trigonal Nb2C in P-3m1, #164 by DFT (PBE) → magnetization M 0.00 μ_B/atom
cubic K2CaXeO6 in Fm-3m, #225 by DFT (PBE) → magnetization M 0.00 μ_B/atom
MnGaO2(OH)·H2O in Pc by r²SCAN+U+rVV10 → magnetization M 0.00 μ_B/atom
orthorhombic CsMnCl4 in Cmcm, #63 by r²SCAN+U+rVV10 (remark: the magnetic order is undecided) → magnetization M 0.67 μ_B/atom
cubic Cs2HgCoCl6 in Fm-3m, #225 by r²SCAN+rVV10 → magnetization M 0.00 μ_B/atom
tetragonal V4Zn2O in P4/mmm, #123 by r2SCAN meta-GGA → magnetization M 0.00 μ_B/atom
orthorhombic NiPO4 in Cmcm, #63 by r²SCAN+U → magnetization M 0.44 μ_B/atom
monoclinic Li4Cu2Se3 in C2/m, #12 by r²SCANh → magnetization M 0.00 μ_B/atom
tetragonal Cs2CuHgCl6 in P42/mnm, #136 by r²SCAN+rVV10 → magnetization M 0.00 μ_B/atom
orthorhombic Mo3O8 in Cmmm, #65 by r²SCAN+U (remark: the magnetic order is undecided) → magnetization M 0.08 μ_B/atom
tetragonal PbPdF4 in I4/mcm, #140 by optB86b-vdW → magnetization M 0.00 μ_B/atom
orthorhombic Ti3In in Pmmn, #59 by r2SCAN meta-GGA → magnetization M 0.00 μ_B/atom